Crystal  Symmetry  Case  Functional  Magnetization M [μB per atom]
U2CoS5  C2/c, #15  (001) biaxial strain, ε = +3%  HSE06  0.62
EuS2  P2_1/c, #14  -  r²SCAN+SOC  2.06